DFT results

According to PBE0-D3(BJ)/SMD//B3LYP-D4 with 12 explicit outer waters, the reduction [Cu(C2H4NO2)(H2O)3]⁺ + e⁻ = [Cu(C2H4NO2)(H2O)] + 2 H2O in aqueous solution (ligand, in any protonation state: acetohydroxamate) (remark: the method's mean absolute error on like measurements is 0.19 V) has a standard electrode potential vs SHE of 0.15 V.
According to ωB97M-V/C-PCM//B3LYP-D4 with no outer waters and a literature proton hydration energy, the electrode reaction [TiF3(H2O)3]⁺ + e⁻ = [TiF3(H2O)3] in aqueous solution (remark: the same calculation in ωB97M-V/SMD missed its lab check) has a standard electrode potential vs SHE of 0.56 V.
At the ωB97M-V/C-PCM//B3LYP-D4 with no outer waters level, the aqueous half-reaction [WO2F2(OH)2]²⁻ + H⁺ + e⁻ ⇌ [WOF2(OH)3]²⁻ (remark: the same calculation in ωB97M-V/SMD missed its lab check) shows a standard electrode potential vs SHE of -0.53 V.